First-principles data

RPBE//r2SCAN+rVV10 gives the reaction C12H28NSi* → CH3* + C11H25NSi* at a full inhibitor layer of (dimethylamino)dimethyl(octyl)silane (bound by SiMe2(nOct)(NMe2) → SiC12H28N* + ½ H2; 1.1 per nm²) on clean TiN(100) (slab cell with a surface area of 1.78 nm²) (remark: r2SCAN+rVV10 missed its lab check on layers' densities and losses; the products may lie far above their lowest places) a ΔE_rxn (adsorbed products) of 2.20 eV.